First-principles data

Zn8TiGe3Si4P16 in I-4, #82 by r2SCANh => formation energy per atom -0.38 eV/atom